1. chlorine substituting for oxygen in amorphous indium gallium zinc oxide (In:Ga:Zn = 4:2:3), at an O site originally bonded to Ga at 1.82 Å, Zn at 1.97 Å, Zn at 2.02 Å, In at 2.26 Å: DD-PBE0 (remark: a learned potential made the glass; not checked against measurements; one site in one model; includes a lasting rearrangement of the glass) (+1/-1) CTL below the CBM -0.44 eV
2. nitrogen incorporated in place of oxygen in an amorphous InGaZnO4 network quenched at 3 kelvin per picosecond, at an O site originally bonded to Ga at 1.85 Å, Zn at 2.03 Å, Zn at 2.07 Å, Zn at 2.09 Å: HISS (remark: a learned potential made the glass; not checked against measurements, and a related check on crystals missed; a single hole may be bound too weakly; one site in one model; includes a lasting rearrangement of the glass) (+1/0) CTL below the CBM 1.28 eV, (0/-1) CTL below the CBM 1.33 eV, (+1/0) CTL above the VBM 2.31 eV, (0/-1) CTL above the VBM 2.27 eV
3. O2_i molecule in a-In-Ga-Zn-O at an In:Ga:Zn atomic ratio of 3:1:1, at a site beside a void where it rests at charge 0 as a triplet O2 molecule, with O bonded to no metal, and O bonded to no metal: DFT (r2SCAN) (remark: a learned potential made the glass; not checked against measurements, and a related check on crystals missed; one site in one model; in a larger cell the conduction band may take its electrons; includes a lasting rearrangement of the glass) (-1/-2) CTL below the CBM -0.06 eV
4. nitrogen substituting for oxygen in amorphous indium gallium zinc oxide (In:Ga:Zn = 1:1:2), at an O site originally bonded to Ga at 1.84 Å, Ga at 1.88 Å, Zn at 1.97 Å: DFT (r2SCAN) (remark: a learned potential made the glass; not checked against measurements, and a related check on crystals missed; the RPA puts such levels lower in energy; one site in one model; includes a lasting rearrangement of the glass) (+1/-1) CTL below the CBM 0.30 eV